First-principles data

a-In-Ga-O (cation ratio In:Ga = 1:5), Ga atom (neighbours O at 1.85, 1.92, 1.92 and 2.04 Å; H at 1.71 Å; nearest metal Ga at 2.91 Å; 1.71 Å from the defect) at interstitial H (charge -1; as H on metal; nearest metals Ga at 1.7 Å, In at 1.8 Å, Ga at 2.3 Å, In at 2.8 Å and Ga at 3.6 Å) / LAK ΔSCF on r²SCAN geometries (remark: not checked against measurements; a learned potential made the glass; usually not the lowest form at this charge; without the cell's charged background, about 0.2 eV higher per unit of positive charge) / Ga 2p BE shift vs. mean Ga BE of the defect-free film 0.24 eV
zinc-blende gallium monoarsenide (F-43m), Rh_Ga center, charge +2, atom: Ga with 4 As at 2.44 to 2.52 Å, 4.0 Å from the defect / r²SCAN ΔSCF (remark: such values missed their lab check, which had only other elements; one k-point can split like atoms by about 0.3 eV) / ΔE_B(Ga 2p) relative to the perfect crystal 0.34 eV / Ga 2p initial-state CLS vs. defect-free bulk 0.40 eV / final-state contribution to the Ga 2p core-level shift relative to the perfect crystal -0.06 eV
a-Ga-Zn-O (cation ratio Ga:Zn = 5:1), Ga atom (with a share of the trapped electrons; neighbours O at 1.92, 1.92, 2.11 and 2.27 Å; nearest metal Ga at 2.43 Å; 1.69 Å from the defect) at an O vacancy holding one H (charge -1; as H on metal; the missing O was bonded to 3 Ga and 1 Zn; nearest metals Ga at 1.6 Å, Ga at 1.7 Å, Ga at 2.3 Å, Zn at 2.6 Å and Ga at 3.4 Å) / r²SCAN ΔSCF (remark: not checked against measurements; a learned potential made the glass; metals trap two of the electrons; without the cell's charged background, about 0.2 eV higher per unit of positive charge) / Ga 2p BE shift vs. mean Ga BE of the defect-free film -0.66 eV
GaN(1-100)–SiO2 interface structure, Ga atom (bonded to 3 N at 1.99 to 2.02 Å; 0.0 Å from the defect's centre; 0.6 Å into the GaN from the interface) at a Ga dangling bond (backed by three N) (charge 0; spin moment 1 μB; 0.6 Å into the GaN from the interface) in a stack / PBEsol ΔSCF on HSE06 geometries (remark: atoms' shifts narrowly missed their lab check; one small model of the interface; the mean of any spin-split line) / Ga 2p binding energy shift referenced to the average in the interior of defect-free GaN -0.23 eV
coherently strained Al0.25Ga0.75N on GaN(0001), Ga atom (bonded to 3 N at 1.94 Å; 2.0 Å from the defect's centre; 4.2 Å into the Al0.25Ga0.75N from the interface at the Ga face (0001) of GaN) at an N vacancy (charge +1; 3.5 Å into the Al0.25Ga0.75N from the interface at the Ga face (0001) of GaN) in a stack / PBEsol ΔSCF on HSE06 geometries (remark: atoms' shifts narrowly missed their lab check; one small model of the interface; the alloy is an ordered stand-in; includes this model's interface dipole) / Ga 2p binding energy shift referenced to the average in the interior of defect-free GaN 0.57 eV / initial-state component of the Ga 2p binding-energy shift, referenced to the average peak position inside the pristine GaN 0.94 eV / contribution of final-state effects to the gallium 2p XPS peak shift from the mean position inside the GaN without the defect -0.37 eV
amorphous In-Ga-Zn-O (In:Ga:Zn = 1:4:1), Ga atom (with a share of the trapped electrons; neighbours O at 1.83, 1.90 and 1.91 Å; nearest metal In at 2.64 Å; 1.48 Å from the defect) at an O vacancy (charge 0; the missing O was bonded to 1 In, 1 Ga and 1 Zn; nearest metals Ga at 1.5 Å, In at 1.8 Å, Zn at 2.5 Å, Ga at 3.3 Å and Ga at 3.5 Å) / LAK ΔSCF on r²SCAN geometries (remark: not checked against measurements; a learned potential made the glass) / Ga 2p BE shift vs. mean Ga BE of the defect-free film -0.79 eV
MgO (Fm-3m), Ga on Mg's site next to Li on Mg's site, charge 0, atom: Ga with 6 O at 1.99 to 2.08 Å, part of the defect / PBEsol ΔSCF on r²SCAN geometries (remark: such values missed their lab check, which had only other elements) / Ga 2p BE shift referenced to the gallium-on-magnesium defect with charge +1 -0.43 eV
amorphous In-Ga-Zn-O (In:Ga:Zn = 1:2:1), Ga atom (neighbours O at 1.91, 1.92, 1.94 and 2.02 Å; H at 1.60 Å; nearest metal Ga at 2.93 Å; 1.6 Å from the defect) at an O vacancy holding one H (charge -1; as H on metal; the missing O was bonded to 1 In and 2 Ga; nearest metals Ga at 1.7 Å, Ga at 2.1 Å, Ga at 2.5 Å, In at 3.2 Å and In at 3.4 Å) / r²SCAN ΔSCF (remark: not checked against measurements; a learned potential made the glass; metals trap two of the electrons, and in HSE06 such forms are almost never as stable as charge +1; includes a lasting rearrangement of the glass; without the cell's charged background, about 0.2 eV higher per unit of positive charge) / Ga 2p BE shift vs. mean Ga BE of the defect-free film -0.40 eV
a-Ga-Zn-O (cation ratio Ga:Zn = 1:1), Ga atom (with a share of the trapped electrons; neighbours O at 1.85, 1.99 and 2.05 Å; nearest metal Zn at 2.36 Å; 2.46 Å from the defect) at interstitial H (charge -1; as a hydroxyl; nearest metals Ga at 2.5 Å, Ga at 2.6 Å, Zn at 2.6 Å, Zn at 2.9 Å and Zn at 3.4 Å) / HSE06 ΔSCF on r²SCAN geometries (remark: not checked against measurements; a learned potential made the glass; metals trap two of the electrons; includes a lasting rearrangement of the glass; without the cell's charged background, about 0.2 eV higher per unit of positive charge) / Ga 2p BE shift vs. mean Ga BE of the defect-free film -0.80 eV
a-HfO2-coated a-InGaZnO4, Ga atom (bonded to 4 O at 1.82 to 1.92 Å; 3.4 Å from the defect's centre; 4.1 Å into the amorphous InGaZnO4 from the interface) at an O vacancy (charge +2; 2.4 Å into the amorphous InGaZnO4 from the interface) in a stack / r²SCAN ΔSCF on HSE06 geometries (remark: atoms' shifts narrowly missed their lab check; one small model of the interface; includes a wider rearrangement of the stack; atoms move off their sites) / Ga 2p binding energy shift relative to the average inside the defect-free amorphous InGaZnO4 0.52 eV
amorphous In-Ga-Zn-O (In:Ga:Zn = 2:3:1), Ga atom (neighbours O at 1.82, 1.85, 1.88 and 1.89 Å; nearest metal Ga at 2.79 Å), quenched sample no. 7, free of defects / HSE06 ΔSCF on r²SCAN geometries (remark: not checked against measurements; a learned potential made the glass) / Ga 2p BE shift vs. mean Ga BE of the defect-free film -0.47 eV
diamond-cubic Ge (Fd-3m), Ga on Ge's site next to interstitial F, at the measured lattice, charge 0, atom: Ga with 1 F at 1.93 Å and 3 Ge at 2.39 to 2.40 Å, part of the defect / r²SCAN ΔSCF (remark: such values missed their lab check, which had only other elements; one k-point can split like atoms by about 0.3 eV) / Ga 2p BE shift referenced to the gallium-on-germanium defect with charge -1 0.71 eV / initial-state contribution to the Ga 2p core-level shift relative to substitutional Ga on the Ge site in charge state -1 0.44 eV / final-state contribution to the Ga 2p core-level shift relative to Ga on the Ge site in charge state -1 0.27 eV
zinc-blende GaSb (F-43m), vacancy of Ga, charge -3, atom: Ga with 4 Sb at 2.63 to 2.68 Å, 4.2 Å from the defect / HSE06 ΔSCF on r²SCAN geometries (remark: such values missed their lab check, which had only other elements; one k-point can split like atoms by about 0.3 eV) / ΔE_B(Ga 2p) relative to the perfect crystal -0.69 eV
a-HfO2-coated a-InGaZn4O7, Ga atom (bonded to 3 O at 1.84 to 1.97 Å; 1.5 Å from the defect's centre; 3.8 Å into the amorphous InGaZn4O7 from the interface) at an O vacancy (charge 0; 2.7 Å into the amorphous InGaZn4O7 from the interface) in a stack / PBEsol ΔSCF on HSE06 geometries (remark: atoms' shifts narrowly missed their lab check; one small model of the interface) / Ga 2p binding energy shift relative to the average inside the defect-free amorphous InGaZn4O7 -0.32 eV / initial-state component of the Ga 2p binding-energy shift, referenced to the average peak position inside the pristine a-InGaZn4O7 0.39 eV / Ga 2p binding energy shift arising from final-state effects, relative to the average line inside the amorphous InGaZn4O7 in the absence of the defect -0.71 eV
amorphous Ga-Zn oxide (Ga:Zn = 1:5), Ga atom (neighbours O at 1.84, 1.86, 1.88 and 1.88 Å; nearest metal Zn at 2.95 Å), defect-free, quenched sample 4 / HSE06 ΔSCF on r²SCAN geometries (remark: not checked against measurements; a learned potential made the glass) / Ga 2p BE shift vs. mean Ga BE of the defect-free film 0.17 eV
3C-gallium monophosphide, Mg_Ga-V_P complex, charge +2, atom: Ga with 3 P at 2.29 to 2.30 Å, 2.9 Å from the defect / r²SCAN ΔSCF (remark: such values missed their lab check, which had only other elements; one k-point can split like atoms by about 0.3 eV) / ΔE_B(Ga 2p) relative to the perfect crystal 1.13 eV / Ga 2p initial-state CLS vs. defect-free bulk 1.25 eV / final-state contribution to the Ga 2p core-level shift relative to the perfect crystal -0.12 eV